Calculated properties

r²SCAN predicts that Li2Hf5(CN2)2N6 in P-3m1, trigonal has a magnetic moment of 0.00 μB/atom.
r2SCAN+rVV10 gives Be3N2 in P63/mmc a magnetic moment of 0.00 μB/atom.
r2SCAN+rVV10 gives ErScCl6 in R-3, rhombohedral (remark: 4f moments left out) a magnetic moment of 0.00 μB/atom.
r²SCAN gives Er4VHO3(C2O4)2(HPO3)3·8H2O in P1, triclinic (remark: 4f moments left out) a magnetic moment of 0.00 μB/atom.
r²SCAN gives CoNi2Ga3 in P-3m1 a magnetic moment of 0.00 μB/atom.
r²SCAN gives CaRuSi in Pnma a magnetic moment of 0.00 μB/atom.
r²SCAN predicts that Nb3Os in Fm-3m has a magnetic moment of 0.00 μB/atom.
PBE gives Hg5In5As6Se4 in P-4m2 a magnetic moment of 0.00 μB/atom.